Calculated properties

Calculations on a (010) slab of Ga2AlAs3 (gallium aluminum arsenide) [Cc] (10.4 Å film) with r²SCAN yield an ionization potential (IP) of 5.3 eV. With PET-OMat-S (machine-learned potential), we obtain for intermetallic Sc3Pt2Cu3 [P-62m] a cell volume per atom of 17 Å^3/atom. Calculations on a neutral W vacancy (next to 2 Ti and 6 W) in intermetallic Ti3W5 [C2/m] (24-atom cell, W-rich) with GGA-PBEsol yield a formation enthalpy of 3.7 eV. Calculations on intermetallic ScZr4In(010) surface [Cmmm] (7.1 Å film) with GGA-PBEsol yield a work function of 4.0 eV. As measured, undoped NbO4Y (C2/c) has a band gap of 4.1 eV. With GGA-PBEsol, we obtain for Te at the Nb position in T-NbO4Y (25% Te) (remark: doubtful: a reported test of magnetic order or of stability may not show what is said of it) a calculated widest DOS gap near the Fermi level EF of 1.619 eV and a calculated HOMO-LUMO gap of 0.239 eV. Calculations on a (11-20) slab of Ti2ZrMoC4 (titanium zirconium molybdenum carbide) [R3m] (4.7 Å film) with HSE (remark: doubtful: it includes the strain energy of another functional's geometry) yield a surface energy σ of 3.5 J/m2. With HSEsol, we obtain for a (001) slab of ZnMoO4 (zinc molybdenum oxide) [P2/c] (4.9 Å film) an ionization potential (IP) of 9.0 eV. With GGA-PBEsol, we obtain for Mg5Pb3S4Se2Te2 [I4mm] an average DOS within approximately ±0.4 eV of the Fermi level of 0.041 states/eV per atom. Calculations on Zn4Hf3SnO12 (zinc hafnium tin oxide) [P-1] with DSH yield a calculated band gap of 5.2 eV. With PET-OMat-S (machine-learned potential), we obtain for ErCoSi2 (erbium cobalt silicide) [Cmcm] a cell volume per atom of 16 Å^3/atom. With BEEF-vdW, we obtain for a neutral Cd vacancy (site 1 of 3) in Mg2Cd3HgTe6 (magnesium cadmium mercury telluride) [P3m1] (36-atom cell, from the pure elements) a formation enthalpy of 2.5 eV. With PBEsol+DMFT, we obtain for Ni7Si (nickel silicide) [Fm-3m] a largest screened d-shell local moment in the paramagnetic phase of 0.265 Bohr magnetons and a largest unscreened (instantaneous) d-shell local moment of 1.045 Bohr magnetons.